Simulation summary

Compound & Symmetry & System & Functional & Remark & Result & lab value \\
\hline
Tl4AgAlH8 & Cmmm & - & DFT (PBE) & - & cell volume per atom 18.4 A^3/atom & - \\
rhombohedral ZnSiO$_3$ & R32, No. 155 & uniaxially strained by +4.5% along [11-20], zero transverse strain & MACE-MPA-0 (machine-learned potential) & - & energy relative to the unstrained structure 15.92 meV atom⁻¹; uniaxial stress (tension positive) 11.63 GPa & - \\
trigonal ordered InP$_{0.5}$As$_{0.5}$ & P3m1, No. 156 & under biaxial strain of +3% in the (0001) plane, other dimensions fixed & PET-OMat-S+D3(BJ) (machine-learned potential) & - & softest optical mode frequency at q = 0 (negative if unstable) 30.12 cm^-1 & - \\
Co3Ni2Si10 & Immm & -3% biaxial strain in the (001) plane & DFT (PBEsol) & - & lattice parameter along the a axis 3.651 Å; length of lattice vector b 5.173 Å; unit-cell edge length c 19.27 Å; calculated density 5.246 g/cm³; average nearest-neighbor distance 2.256 Å; minimum first-shell distance around Co 2.246 Å & - \\
orthorhombic titanium cobalt germanide TiCoGe$_2$ & Pmn2$_1$, No. 31 & - & AM05 & - & cell volume per atom 13.9 A^3/atom & - \\
trigonal indium oxide In$_2$O$_3$ & P3$_1$21, No. 152 & -0.5% (11-20) biaxial strain & r2SCAN+rVV10 & - & effective mass of electrons 0.14 mₑ & unstrained In2O3 (Ia-3): electron mass 0.3 m_e (crystalline) \\
InGaScAs3 & I4mm & - & DFT (r2SCAN) & - & near-Fermi-level density of states (DOS, window half-width ≈ 0.2 eV) 0.371 states/eV per atom & - \\
SrZn2Ge2 & I4/mmm & - & DFT (r2SCAN) & - & near-Fermi-level density of states (DOS, window half-width ≈ 0.2 eV) 0.178 states/eV per atom & - \\
hexagonal ordered Ge$_{0.5}$Si$_{0.5}$O$_2$ & P-6m2, No. 187 & under 4 GPa pressure & DFT (PBEsol) & - & effective mass of electrons 0.53 mₑ & - \\
tetragonal intermetallic TiAu$_2$ & I4/mmm, No. 139 & +0.8% (001) biaxial strain & DFT (PBEsol) & without LO-TO splitting & top zone-centre optical mode 228 cm^-1 & - \\
cubic intermetallic CoCu$_2$ & Fm-3m, No. 225 & - & DFT (PBEsol) & - & calculated density 7.757 g/cm³; average nearest-neighbor distance 2.347 Å; lattice parameter along the a axis 5.421 Å; Cu-site bond length averaged over the 4 nearest neighbours 2.347 Å & - \\
trigonal hafnium tungsten nitride HfW$_2$N$_3$ & P-3m1, No. 164 & - & DFT (PBEsol) & - & calculated density 15.62 g/cm³; average nearest-neighbor distance 2.161 Å; lattice parameter along the a axis 3.053 Å; unit-cell edge length c 7.746 Å; W-site bond length averaged over the 6 nearest neighbours 2.187 Å & - \\
hexagonal lead germanide PbGe$_2$ & P-6m2, No. 187 & - & RPBE & doubtful: it includes the strain energy of another functional's geometry & formation energy from the elements 0.23 eV/atom & - \\
trigonal ordered Ge$_{0.625}$Si$_{0.375}$ & P3m1, No. 156 & uniaxially strained by -3.6% along [0001], zero transverse strain & Tersoff (force field) & - & energy relative to the unstrained structure 15.80 meV atom⁻¹; uniaxial stress (tension positive) -6.652 GPa & - \\
tetragonal InGa$_2$P$_2$As & I-4m2, No. 119 & - & DFT (PBEsol) & - & effective mass of electrons 0.06 mₑ & - \\
Sb3GaAs4 & P3m1 & at 1 GPa & optB88-vdW & - & near-Fermi-level density of states (DOS, window half-width ≈ 0.2 eV) 0.290 states/eV per atom & - \\